Formula & Space group & Method & Result \\
\hline
Pt₄Pd₃Nb₂ & No. 12 & r2SCAN & average Bader volume of Nb 12.1 Å3; average Bader volume of Pd 15.0 Å3; average Bader volume of Pt 17.5 Å3 \\
PuPa₂K₂Se₆ & No. 12 & r²SCAN+rVV10 & average Bader volume of K 22.2 Å3; average Bader volume of Pa 21.9 Å3; average Bader volume of Pu 22.7 Å3; average Bader volume of Se 39.5 Å3 \\
AgCu₄Sr₂Ge₃ & No. 115 & r2SCAN & average Bader volume of Sr 18.0 Å3; average Bader volume of Cu 16.2 Å3; average Bader volume of Ag 20.5 Å3; average Bader volume of Ge 22.0 Å3 \\
AlLa₇ & No. 225 & r2SCAN & average Bader volume of La 32.4 Å3; average Bader volume of Al 38.2 Å3 \\